Calculated properties

## YMo<sub>2</sub>W<sub>2</sub>Cu<sub>3</sub>O<sub>12</sub> (C2/m)
HSE03 results
remark: doubtful: it includes the strain energy of another functional's geometry
energy of mixing from YW4Cu3O12 and YMo4Cu3O12 in the Im-3 structure: -88.71 meV/atom